m-zirconium oxide, point defect Si_Zr, 1 x 10^20 uncharged defects per cm³ at 300 K, silicon relaxed away from the ideal site, within the RTA by HSE06 (partly with r2SCAN force constants) + T-matrix and Boltzmann transport (remark: the same calculation in r2SCAN missed its lab check; the host's anharmonic force constants fit less well than usual) => phonon frequency (below which 50% of the heat is carried) 2.6 THz, phonon mean free path (below which 50% of the heat is carried) 23 nm
ZnInGaO4 (IGZO) (R3m), point defect Ir_In, chemically ordered cell with 1 × 10²⁰ neutral defects per cm³, at 300 K within the relaxation time approximation by HSE06 (partly with r2SCAN force constants) + T-matrix and Boltzmann transport (remark: the same calculation in r2SCAN missed its lab check; the real, disordered material conducts heat much less well) => phonon frequency (below which 50% of the heat is carried) 1.8 THz, phonon mean free path (below which 50% of the heat is carried) 150 nm
Ge (germanium), point defect Cr_i, defect charge +1, spin moment 5 μB, concentration 1·10²⁰ cm⁻³, RTA solution at T = 300 K, neglecting scattering by free electrons and holes by PBEsol (partly with r2SCAN force constants) + T-matrix and Boltzmann transport (remark: the same calculation in r2SCAN missed its lab check on dopants that give free carriers; leaves out scattering by the defect's spin or reorientation; the host's gap nearly or wholly closes in this functional; rough, as an atom is too loosely held to be harmonic; sensitive to a small gap between the defect's levels) => phonon frequency (below which 50% of the heat is carried) 0.90 THz, phonon mean free path (below which 50% of the heat is carried) 620 nm
monoclinic HfO2 (P21/c), Co on Hf's site, charge -2, 3 unpaired electrons, no free-carrier scattering, 1e20 defects/cm³, 300 K, relaxation-time approximation by HSE06 (partly with r2SCAN force constants) + T-matrix and Boltzmann transport (remark: the same calculation in r2SCAN missed its lab check on dopants that give free carriers; the defect's scattering is probably a little low; leaves out scattering by the defect's spin or reorientation; the host's anharmonic force constants fit less well than usual) => phonon frequency (below which 50% of the heat is carried) 2.2 THz, phonon mean free path (below which 50% of the heat is carried) 38 nm
InAs (indium(III) arsenide), point defect Cd_In, -1 charge state, 1 × 10²⁰ defects per cm³, at 300 K within the relaxation time approximation, excluding scattering by free carriers by PBEsol (partly with r2SCAN force constants) + T-matrix and Boltzmann transport (remark: the same calculation in r2SCAN missed its lab check on dopants that give free carriers; the defect's scattering is probably a little low; the host's gap nearly or wholly closes in this functional) => phonon frequency (below which 50% of the heat is carried) 0.96 THz, phonon mean free path (below which 50% of the heat is carried) 330 nm
zinc-blende aluminium phosphide (F-43m), point defect Ni_i, uncharged defects at 1E20/cm3, 300 K, relaxation-time approx. by HSE06 (partly with r2SCAN force constants) + T-matrix and Boltzmann transport (remark: the same calculation in r2SCAN missed its lab check; rough, as an atom is too loosely held to be harmonic) => phonon frequency (below which 50% of the heat is carried) 3.1 THz, phonon mean free path (below which 50% of the heat is carried) 140 nm
bixbyite indium sesquioxide (Ia-3), point defect Y_In, indium site of C2 point symmetry, charge q = +2, scattering from mobile carriers omitted, [defect] = 1 × 10²⁶ m⁻³, temperature 300 K, relaxation-time approx. by r2SCAN + T-matrix and Boltzmann transport (remark: this method missed its lab check on dopants that give free carriers; the defect's scattering is probably a little low) => phonon frequency (below which 50% of the heat is carried) 1.3 THz, phonon mean free path (below which 50% of the heat is carried) 120 nm
c-boron monoarsenide, point defect Cl_As, +2 charge state, 1 × 10²⁰ defects per cm³, at 300 K within the relaxation time approximation, excluding scattering by free carriers by r2SCAN + T-matrix and Boltzmann transport (remark: this method missed its lab check on dopants that give free carriers; rough, as an atom is too loosely held to be harmonic) => phonon frequency (below which 50% of the heat is carried) 4.9 THz, phonon mean free path (below which 50% of the heat is carried) 70 nm